Simulation summary

compound	space group	theory	result
UCoSn	P-62m, No. 189	DFT (r2SCAN)	average Bader volume of U 21.5 Å3; average Bader volume of Co 16.1 Å3; average Bader volume of Sn 21.4 Å3
Ca<sub>3</sub>NiIn<sub>3</sub>Si<sub>2</sub>	P-62m, No. 189	DFT (r2SCAN)	average Bader volume of Ca 14.0 Å3; average Bader volume of Ni 20.2 Å3; average Bader volume of In 25.1 Å3; average Bader volume of Si 30.1 Å3
NaCoInF<sub>6</sub>	P-31c, No. 163	r2SCAN+U	average Bader volume of Na 8.4 Å3; average Bader volume of Co 9.3 Å3; average Bader volume of In 11.4 Å3; average Bader volume of F 15.5 Å3
Rb<sub>5</sub>NpO<sub>6</sub>	C2/m, No. 12	DFT (r2SCAN)	average Bader volume of Rb 26.2 Å3; average Bader volume of Np 13.4 Å3; average Bader volume of O 16.8 Å3